Computed values

(100) LiGe₂N₃ surface (space group Cmc2₁), N termination above Ge
functional: DFT (r2SCAN)
surface formation energy: 2.30 J/m²

La3Ni2Ge4 (space group C2/m), (100) surface, ending in half a plane of La over Ge and Ni
functional: DFT (r2SCAN)
surface formation energy: 1.23 J/m²

YScAl4 (space group F-43m), (100) surface, ending in half a plane of Y over 2 Al
functional: DFT (r2SCAN)
surface formation energy: 1.51 J/m²

(110) Ag₂TeS₃ surface (space group Cmc2₁), 2 S termination above Ag
functional: r2SCAN+rVV10
surface formation energy: 0.18 J/m²

(100) AgMgSn₂Te₄ surface (space group P2/m), a half-occupied layer of Sn termination above 2 Te
functional: r2SCAN+rVV10
surface formation energy: 0.52 J/m²

RbLi6(BO3)2F (space group Pnma), (031) surface, ending in 2 Li over Rb
functional: DFT (r2SCAN)
surface formation energy: 0.71 J/m²

(100) B2 VRu surface, a half-occupied layer of Ru termination above V
functional: DFT (r2SCAN)
surface formation energy: 2.97 J/m²

(110) Pr₂TiO₅ surface (space group Pnma), a half-occupied layer of O termination above Pr, Pr, Ti, 3 O, 3 O, Ti, Pr, Pr, 4 O and Pr
functional: DFT (r2SCAN)
surface formation energy: 0.93 J/m²

(100) Al₂IrO₆ surface (space group P4₂/mnm), O (out of 3 O) termination above 2 O (out of 3 O) and Al₂Ir
functional: DFT (r2SCAN)
surface formation energy: 1.70 J/m²

(114) TiRh₄In₃ surface (space group I4/mmm), TiRh₄In₃ termination above TiRh₄In₃
functional: DFT (r2SCAN)
surface formation energy: 1.39 J/m²

(310) AgTaO(SeO₃)₂ surface (space group Cmcm), OSe (out of O₂Se) termination above 2 O, a half-occupied layer of Ag, Se, 2 O, O (out of O₂Se) and Ta₂O₂
functional: r2SCAN+rVV10
surface formation energy: 0.42 J/m²

SbOCl (space group P21/c), (010) surface, ending in Sb over O
functional: DFT (r2SCAN)
surface formation energy: 0.17 J/m²

(111) Zr₆In₂N surface (space group Fm3̄m), Zr₃In termination above N
functional: DFT (r2SCAN)
surface formation energy: 1.54 J/m²

(111) Ca₂ZnSi₃ surface (space group Fmmm), ZnSi termination above 2 Ca
functional: DFT (r2SCAN)
surface formation energy: 0.83 J/m²

(101̄0) TiPtAl surface (space group P6₃/mmc), PtAl termination above 2 Ti
functional: DFT (r2SCAN)
surface formation energy: 2.25 J/m²

(110) NaCl-type erbium phosphide surface, ErP termination above ErP
functional: DFT (r2SCAN)
surface formation energy: 1.69 J/m²

zinc-blende InP (space group F-43m), (110) surface, ending in InP over InP
functional: r2SCAN+rVV10
surface formation energy: 0.85 J/m²
expt.: surface energy = 0.86 J/m² ((110) face, fracture surface energy)

(101̄0) Rh₆Sn₄B surface (space group P6₃/mmc), Rh₂Sn₃ termination above 4 Rh
functional: DFT (r2SCAN)
surface formation energy: 1.39 J/m²

NaYO₂ (sodium yttrium oxide) (space group C2/c), (110) slab, Na termination above O
functional: DFT (r2SCAN)
surface formation energy: 1.11 J/m²

Sr3SiO5 (space group I4/mcm), (112) surface, ending in half a plane of Sr over O
functional: DFT (r2SCAN)
surface formation energy: 1.05 J/m²

(0001) hexagonal perovskite Ba₅Ta₄O₁₅ surface, Ba termination above 3 O
functional: DFT (r2SCAN)
surface formation energy: 0.69 J/m²

(001) SrAuIn surface (space group Pnma), Sr termination above Au
functional: DFT (r2SCAN)
surface formation energy: 0.82 J/m²

LuCo2Ge2 (space group I4/mmm), (101) surface, ending in half a plane of Lu over Co
functional: DFT (r2SCAN)
surface formation energy: 1.80 J/m²

(0001) Ag₆ZrF₁₂ surface (space group R3̄), 3 F termination above 3 F and 3 Ag
functional: DFT (r2SCAN)
surface formation energy: 0.23 J/m²

(001) Gd₃Ir surface (space group Pnma), Ir termination above Gd
functional: DFT (r2SCAN)
surface formation energy: 1.04 J/m²

(101̄0) BaIrAl₉ surface (space group P6₃/mmc), a half-occupied layer of Ba termination above Al
functional: DFT (r2SCAN)
surface formation energy: 0.96 J/m²

(011) α-tin selenide surface, Se termination above Sn
functional: r2SCAN+rVV10
surface formation energy: 0.47 J/m²

(001) Mg₆Ge₂Si surface (space group Immm), a half-occupied layer of Mg₂Si termination above Mg₂Ge
functional: DFT (r2SCAN)
surface formation energy: 0.85 J/m²

(101̄2) Sr₃Te₂Se surface (space group P3̄m1), Sr₃Te₂Se termination above Sr₃Te₂Se
functional: r2SCAN+rVV10
surface formation energy: 0.45 J/m²

(11̄0) Ba₂Cu₂FeF₁₂ surface (space group P1̄), F termination above F
functional: DFT (r2SCAN)
surface formation energy: 0.39 J/m²

lautite (CuAsS), (201) slab, Cu termination above As
functional: DFT (r2SCAN)
surface formation energy: 0.46 J/m²

(011) C₅H₁₀N₇NaO₂ surface (space group P1̄), H (out of NaC₃H₂N) termination above H (out of CH₂), H (out of HN), CO (out of CNO), N, H, N (out of CNO), N (out of HN), CH (out of CH₂), NaC₃HN (out of NaC₃H₂N) and HN
functional: r2SCAN+rVV10
surface formation energy: 0.22 J/m²